decomposition of adsorbed CHNH2 to adsorbed NH2 and adsorbed CH on the Mo(111) surface by rev-vdW-DF2 → carbon-nitrogen distance in the activated complex (bond being broken) 1.96 angstrom, modulus of the imaginary harmonic frequency of the transition structure on a rigid slab 442 cm^-1, net QTAIM charge on the adsorbate in the transition state -0.96 e, ΔE_ZPE‡ for the forward reaction -0.08 eV
amorphous HfO2 with 6.7 OH per 100 Å² of surface, tetrakis(dimethylamido)hafnium adsorbed on a full inhibitor layer of 1,3-dimethylimidazol-2-ylidene (bound by IMe + H* → C5H9N2*; 0.8 per nm²), surface cell area 1.19 nm² by HSE06-D3(BJ)//r²SCAN+rVV10 (remark: not checked against measurements; crowded by its periodic images; one patch of a glass that a learned potential made) → non-dissociative adsorption energy (negative if bound) -2.13 eV
α-cristobalite SiO2(101) surface with 4.9 single silanol groups per nm², Si atom (in C4H11NSi; bonded to N and 2 C, and to O of the surface) of the adsorbed product of the step O-SiMe2(NMe2)* + H → O-SiMe(NMe2)(CH2)* + H2 (earlier: SiMe2(NMe2)2 binds at O-H and loses NMe2 as HNMe2), 0.61 nm⁻² coverage by HSE06 ΔSCF on r²SCAN+rVV10 geometries (remark: not checked against measurements; the product may have lower forms) → Si 2p3/2 BE shift vs. Si bonded to 2 N and 2 C in Me2Si(NMe2)2(g) 1.21 eV
amorphous InGaZnO4 of low density (5.24 g/cm³), O atom (bonded to 1 In, 1 Ga and 1 Zn; 2.87 Å from the defect) at interstitial H (charge -1; as H on metal; nearest metals Ga at 1.6 Å, Ga at 1.8 Å, Ga at 2.6 Å, Zn at 2.7 Å and Zn at 3.4 Å) by LAK on r²SCAN geometries (remark: such values missed their lab check; a learned potential made the glass; usually not the lowest form at this charge) → nuclear quadrupole coupling constant C_Q of ¹⁷O 3.70 MHz
interstitial carbon in an amorphous HfO2 stack between TiN(001) electrodes, enriched by 5.2 O per nm², electrode outer plane, interface 1, 8.6×10¹³/cm² by r2SCAN (remark: one site in one model; includes another atom's leaving its site; includes a wider rearrangement of the stack; only its sign was checked against measurements) → shift of the metal/oxide barrier for electrons (positive toward higher effective work function) -0.06 eV
h-BN, Ba substitutional on B by DD-RSH-CAM (remark: this charge state isn't settled) → nearest-neighbour Ba–N distance, charge state -1 2.37 angstrom, magnitude of the Ba displacement from its lattice site for defect charge -1 1.15 angstrom
alpha-Al2O3 (R-3c), oxygen divacancy, lowest-energy configuration for each charge state by HSE06 (remark: the supercell may bias an open shell's anisotropy; not checked against measurements) → Fermi level above E_V at which the stable charge state changes between +1 and 0, for a hydrostatic volume change of -1.5% 4.257 eV, Fermi level above E_V at which the stable charge state changes between +1 and 0, for a hydrostatic volume change of +1.5% 4.355 eV, defect level E(+1/0) − E_v, (001) biaxial strain of -2% 4.153 eV, defect level E(+1/0) − E_v, (001) biaxial strain of +2% 4.261 eV, CTL (+1/0) from the valence band edge at -1% strain, [100] uniaxial loading, most favourable orientation 4.276 eV, CTL (+1/0) from the valence band edge at +1% strain, [100] uniaxial loading, most favourable orientation 4.283 eV
SiCl3OC(CH3)(CHC(CH3)(O)) adsorbate on the Si-terminated (111) surface of CoSi2 by optB88-vdW//rev-vdW-DF2 (remark: the same calculation in rev-vdW-DF2 missed its lab check; a lower, chelated state may have been missed) → surface binding energy of the adsorbate, E_b (negative if bound) -1.31 eV, formation energy relative to CH4(g), H2O(g), SiH4(g), HCl(g) and H2(g) 0.97 eV